DFT results

[LAK] La2Y3LuO9 (space group Cm), neutral Lu-on-Y antisite (site 3 of 3), 30-atom cell, from the pure elements (remark: doubtful: it includes the strain energy of another functional's geometry): defect formation enthalpy ΔHf = 0.09 eV
[PET-OMat-S (machine-learned potential)] C1 N2 Ta3 (space group R32), neutral point defect V_N, 24-atom cell, from the pure elements: defect formation enthalpy ΔHf = 4.28 eV
[PBE] Cd3 S2 Se1 (space group P3m1), neutral point defect V_Cd (next to 1 S and 3 Se), 24-atom cell, from the pure elements: defect formation enthalpy ΔHf = 3.38 eV
[PET-OMat-S (machine-learned potential)] Co1 Ga5 Ti1 (space group P4/mmm), neutral point defect Ga_i, 28-atom cell, from the pure elements: defect formation enthalpy ΔHf = 2.26 eV